Simulation summary

Q: What does r2SCAN+rVV10 give for one NO molecule on free-standing graphene with a six-atom hole (one ring) whose 6 rim atoms each carry one H (in its physisorption well)?
A: The COM–sheet midplane separation is 2.29 angstrom, the lateral distance of the center of mass from the defect center is 1.34 angstrom, the angle between the line from the molecule's N to its O and the normal that points away from the sheet is 89 degrees, the sum of the net atomic Bader charges in the molecule is -0.07 e, the distance between the closest pair of molecule N and sheet C atoms is 2.75 angstrom and the distance between the closest pair of molecule N and sheet H atoms is 2.63 angstrom.